First-principles data

4H-SiC, vacancy–O complex (V_C–O_C), on a hexagonal C lattice site and a quasi-cubic C lattice site, respectively, total spin moment 1 μB in the +1 charge state and 0 μB in the 0 charge state; HSE06 + one-dimensional multiphonon theory (remark: other routes probably dominate; such values missed their lab check badly, and real capture can be far faster); direct MPE electron capture cross section at 300 K (initial charge +1) 8.3e-19 cm²; direct MPE electron capture cross section at 150 K (initial charge +1) 6.9e-19 cm²; direct MPE electron capture cross section at 450 K (initial charge +1) 1.5e-18 cm²; electron capture coefficient Cn at 300 K by direct multiphonon capture, initial charge state +1 1.6e-11 cm³/s; activation energy of the electron capture cross-section near 300 K, charge state +1 0.03 eV